First-principles data

Within TASK, the (010) PdCsCl3 surface in Ibam, no. 72 (13.6 Å thin film) is found to have a computed band gap of 2.0 eV.
Sn4OF6 in P2_12_12_1, no. 19 was studied in r2SCAN meta-GGA, where its computed band gap equals 3.4 eV.
the (110) Mo2V9 surface in C2/m, no. 12 (7.9 Å thin film) was studied in HSE06 hybrid DFT, where its computed band gap equals 0.0 eV.
Within r2SCAN meta-GGA, Sn4Rh3 in P-1, no. 2 is found to have a computed band gap of 0.0 eV.
Within HSE06 hybrid DFT, the (100) CoHfSi surface in P4/nmm, no. 129 (9.2 Å thin film) is found to have a computed band gap of 0.0 eV.
PtNiMn2S4O16 in C2/m, no. 12 was studied in HSEsol, where its computed band gap equals 2.9 eV.
Within HISS, the (001) Ir2Lu5 surface in C2/c, no. 15 (3.5 Å thin film) is found to have a computed band gap of 0.0 eV.
the (110) CuCo4 surface in I4/m, no. 87 (11.7 Å thin film) was studied in r2SCAN meta-GGA, where its computed band gap equals 0.0 eV.